First-principles data

Compound	Space group	Functional	Remark	Result	experimental value
BaYNiO4	No. 47	r²SCAN+U	the magnetic order is undecided	largest site-resolved magnetic moment 1.44 μB; magnetic polarization J 0.13 T; magnitude of the spin polarisation of the Fermi-level density of states 100 %; energy by which FM order is favored over the best competing order 1 meV per magnetic atom	-
Co2TaGe	No. 139	DFT-r2SCAN	-	largest site-resolved magnetic moment 1.15 μB; magnetic polarization J 0.00 T; magnitude of the spin polarisation of the Fermi-level density of states 0.00 %; energy by which FM order is favored over the best competing order -8 meV per magnetic atom	-
Cu3NiO6	P1	r²SCAN+U	the magnetic order is undecided	largest site-resolved magnetic moment 1.09 μB; magnetic polarization J 0.12 T; energy by which FM order is favored over the best competing order 0.0 meV per magnetic atom	-
Ti3CrCo4GeSi3	Pm	DFT-r2SCAN	-	largest site-resolved magnetic moment 2.74 μB; magnetic polarization J 0.00 T; magnitude of the spin polarisation of the Fermi-level density of states 96 %; energy by which FM order is favored over the best competing order 12 meV per magnetic atom	-
Sr3NiO5	No. 58	r²SCAN+U	the magnetic order is undecided	largest site-resolved magnetic moment 0.61 μB; magnetic polarization J 0.00 T; magnitude of the spin polarisation of the Fermi-level density of states 0.00 %; energy by which FM order is favored over the best competing order 0.0 meV per magnetic atom	-
CaMo	No. 11	DFT-r2SCAN	-	largest site-resolved magnetic moment 0.20 μB; magnetic polarization J 0.02 T; magnitude of the spin polarisation of the Fermi-level density of states 5 %	-
Ag2Cu2O(SeO4)	No. 127	r²SCAN+rVV10	-	largest site-resolved magnetic moment 0.43 μB; magnetic polarization J 0.00 T; magnitude of the spin polarisation of the Fermi-level density of states 0.00 %; energy by which FM order is favored over the best competing order -14 meV per magnetic atom	-
h-dysprosium orthoferrite	-	DFT-r2SCAN	4f moments left out	largest site-resolved magnetic moment 3.70 μB; magnetic polarization J 0.00 T; energy by which FM order is favored over the best competing order -203 meV per magnetic atom	DyFeO3 (Pnma): saturation magnetisation = 0.0128 T (orthoferrite, weak net moment)
HoMnPS	No. 12	r²SCAN+rVV10	4f moments left out	largest site-resolved magnetic moment 4.33 μB; magnetic polarization J 0.00 T; energy by which FM order is favored over the best competing order -282 meV per magnetic atom	-
Al2RuO6	No. 150	DFT-r2SCAN	-	largest site-resolved magnetic moment 0.77 μB; magnetic polarization J 0.00 T; magnitude of the spin polarisation of the Fermi-level density of states 0.00 %; energy by which FM order is favored over the best competing order -20 meV per magnetic atom	-
CrTiN2	No. 166	DFT-PBEsol	-	largest site-resolved magnetic moment 1.89 μB; magnetic polarization J 0.67 T; magnitude of the spin polarisation of the Fermi-level density of states 55 %; energy by which FM order is favored over the best competing order 45 meV per magnetic atom	-
Ni2Cu3	No. 213	DFT-r2SCAN	the magnetic order is undecided	largest site-resolved magnetic moment 0.42 μB; magnetic polarization J 0.15 T; magnitude of the spin polarisation of the Fermi-level density of states 54 %; energy by which FM order is favored over the best competing order 2 meV per magnetic atom	-